DFT results

Calculations on a neutral In monovacancy (VIn) (next to 1 Bi and 5 Te) in In4BiTe3 (space group I4/mmm) (32-atom supercell) with AM05 yield a near-Fermi-level density of states (DOS, window half-width ≈ 0.4 eV) of 0.356 states/eV per atom. Calculations on a S atom occupying a Se lattice site (S_Se) (site 2 of 4) in Mo3VSe8 (space group Pmm2) (12.5% S substitution) with HSE06+D3(BJ) yield a near-Fermi-level density of states (DOS, window half-width ≈ 0.4 eV) of 0.206 states/eV per atom.